DFT-PBE gives a neutral lithium interstitial defect in InGa3Al2N6 (P3m1) (relative to the pure elements, supercell of 36 atoms) (remark: doubtful: it includes the strain energy of another functional's geometry) a defect formation energy of 1.89 eV. DFT-r2SCAN predicts that the (10-10) surface plane of NiMoP2 (P63/mmc) (d_slab = 11.6 Å) (remark: doubtful: it includes the strain energy of another functional's geometry) has a specific surface energy of 1.80 J/m2. Measurements on the (110) surface of ZnTe (F-43m) find a surface energy of 0.56 J/m² ((110) face, fracture energy, fracture experiments). DFT-PBE gives the (110) surface plane of zinc-blende ZnTe (d_slab = 10.9 Å) a specific surface energy of 0.25 J/m2. DFT-PBEsol predicts that Sn3GeO8 (Immm) has a unit cell dimension a of 6.258 Å, a length of lattice vector b of 6.618 Å and a c-axis length of 6.639 Å. DFT-PBE predicts that Hf3Zr4N7 (P-1) has a density of electronic states g(E) within roughly 0.4 eV on either side of the Fermi level of 0.326 states/eV per atom. PET-OMat-S (machine-learned potential) predicts that a neutral missing carbon atom (next to 2 C) in GeC3 (P-4m2) (in the carbon-rich limit, using a cell of 32 atoms) has a defect formation energy of -0.85 eV. DFT-PBE gives the (10-10) surface of w-BN (P63mc) (8.8 Å film) an IP of 6.33 eV. DFT-PBEsol gives Y3InO6 (Pc) a polycrystalline shear wave velocity of 3.284 km s⁻¹ and a θ_D^el of 460.7 K.